Computed values

ordered Rb$_{0.5}$K$_{0.5}$TlAg$_2$Te$_2$ (C2/m) | HISS | computed band gap 1.42 eV
Mo$_2$NbSi$_6$ (C222), under biaxial strain of -1% in the (001) plane | hybrid DFT (HSE06) | computed band gap 0.00 eV
Bi$_2$ScV$_2$Zr (I4mm) | DFT (r2SCAN) | computed band gap 0.00 eV
ordered Zn$_{0.5}$Hg$_{0.5}$S (Pmn2$_1$) | WC | computed band gap 0.44 eV